Computed values

La2FeSnO6 (lanthanum iron tin oxide) [R-3, rhombohedral], (11-20) facet, 5.8 Å film; DFT (r2SCAN) (remark: not the ground state); specific surface energy: 1.0 J m-2
SnGeSi [I-4m2], neutral silicon vacancy (next to 4 Ge), simulation box of 30 atoms; hybrid DFT (HSE06); calculated width of the largest electronic gap close to E$_F$: 0.466 eV; calculated E$_{LUMO}$ − E$_{HOMO}$: 0.000 eV
Mg$_3$Y$_4$Ir [P4/mmm], neutral iridium vacancy, 32-atom supercell, referenced to the pure elements; hybrid DFT (HSE06) (remark: doubtful: it includes the strain energy of another functional's geometry); E$_{form}$: 2.1 eV
YMn2PN (1 0 0) surface [Cmcm, orthorhombic], 3.6 Å film; hybrid DFT (HSE06); largest local magnetic moment (spin contribution): 3.994 μ_B
Sc$_3$AuIn$_2$ [P4/mmm], tin-on-indium substitution, 1 out of 8; MS-B86bl; electronic DOS in a window of about ±0.4 eV centered on the Fermi energy: 0.795 states/eV per atom
Hf$_2$TaMoSi$_2$ [Pmc2$_1$], niobium-on-tantalum substitution, 1 out of 4; optB88-vdW (remark: doubtful: it includes the strain energy of another functional's geometry); substitutional energy: 0.0 eV
AuAl [Pnma], Tl substituting for Al, 6.25% Tl; hybrid DFT (HSE06); electronic DOS in a window of about ±0.4 eV centered on the Fermi energy: 0.209 states/eV per atom
(100) Ba$_2$As surface [I4/mmm], t$_{film}$ = 4.9 Å; hybrid DFT (HSE06); calculated bandgap energy: 0.0 eV